Computed values

Compound & Space group & System & Functional & Result \\
\hline
MgGa & No. 63 & (010)-oriented surface, 9.8 Å thick film & r²SCAN & surface formation energy 0.8 J m⁻² \\
ordered K₀.₅Na₁.₅O & No. 74 & - & optB88-vdW & formation energy per atom -1.4 eV atom⁻¹ \\
Hf3WC4 & C2/m & (010) surface, 6.4 Å film & PET-OMAD-S (machine-learned potential) & surface formation energy 3.3 J m⁻² \\
ordered NbW₀.₅Mo₁.₅ & No. 65 & - & PET-OMAD-S (machine-learned potential) & compression modulus 227 GPa \\